r²SCAN+rVV10 run on hydroxylated α-cristobalite SiO2(101) with 4.9 single silanols per nm², reaction O-Hf(C5H5)(NMe2)2* + OH → O-Hf(C5H5)(NMe2)(OH)* + NMe2 (ligand's substitution by a radical; following O-H* + HfCp(NMe2)3 → O-Hf(C5H5)(NMe2)2* + HNMe2; the grafted Hf is bonded to one O of the surface), 1.63 nm² simulation cell finished: length of the new Hf-O bond in the product = 1.98 Å
r²SCAN+rVV10 run on hydroxylated α-Al2O3(0001), with 5.1 terminal OH and 5.1 bridging OH per nm², reaction O-H* + HfCl4 → O-HfCl3* + HCl (first ligand exchange), 1.37 nm² cell finished: length of the new Hf-O bond in the product = 2.13 Å
r²SCAN+rVV10 run on amorphous HfO2 with 6.7 OH/nm², reaction O-H* + Hf(NO3)4 → O-Hf(NO3)3* + HNO3, 1.19 nm² periodic slab model (remark: one patch of a glass that a learned potential made) finished: length of the new Hf-O bond in the product = 2.05 Å